Compound & Space group & Case & Theory & Result \\
\hline
Ag$_3$SbO$_3$ & C2/m, #12 & - & r²SCAN+rVV10 & calculated band-gap energy 0.00 eV \\
Th$_2$NiC(101) surface & Cmcm, #63 & NSP calculation & r2SCAN & surface formation energy 1.07 J/m² \\
NiTiSiO$_5$ & C2/m, #12 & - & r²SCAN+U & density 4.07 g/cc; decomposition energy (negative if stable) 189 meV/atom \\
HfZr$_4$C$_4$ & P6$_3$/mmc, #194 & - & r2SCAN & density 7.53 g/cc; decomposition energy (negative if stable) 130 meV/atom; cohesive energy (E$_{coh}$) 7.46 eV/atom; Fermi-level density of states 0.27 per eV per atom \\
ZnFe2GeN4 & I212121 & - & r2SCAN & density 5.68 g/cc; decomposition energy (negative if stable) 21 meV/atom; cohesive energy (E$_{coh}$) 4.45 eV/atom \\
InTaF8 & P-1 & - & r²SCAN+rVV10 & density 4.89 g/cc; decomposition energy (negative if stable) 18 meV/atom; cohesive energy (E$_{coh}$) 5.02 eV/atom \\
Nb$_2$MnB$_2$ & P4/mbm, #127 & - & PBEsol & formation energy -0.67 eV/atom \\
CuIr2O5 & P21 & - & r2SCAN & formation energy -0.83 eV/atom \\